When the initial uptake of MoCl5 after the inhibitor thiophene (100 Pa; a full layer wherever it stays) on bare W(110) surface versus an amorphous Si$_{3}$N$_{4}$ surface with 4.3 NH$_{2}$ per nm² and 4.3 NH per nm² (precursor pressure of 10 Pa) is calculated with transition-state theory on r2SCAN+rVV10 (no better than guessing on published processes) (remark: this method missed its lab check on sticking probabilities; first steps on ideal surfaces, not a film's selectivity; one patch of a glass that a learned potential made; the limits are for a further step that takes 1 s or no time; the slab has a lower form; this approach missed its lab check on selectivity; uptake on Si3N4 may be too high; uptake on W(110) is rough), the lower bound on log10(r$_{uptake}$ on W(110) / r$_{uptake}$ on Si$_{3}$N$_{4}$) at 400 °C is -3.3, the lower bound on log10(r$_{uptake}$ on W(110) / r$_{uptake}$ on Si$_{3}$N$_{4}$) at 550 °C is -5.4, the upper limit of log10 of the uptake rate on W(110) over that on Si$_{3}$N$_{4}$ at 400 °C is 0.1 and the upper limit of log10 of the uptake rate on W(110) over that on Si$_{3}$N$_{4}$ at 550 °C is 0.5.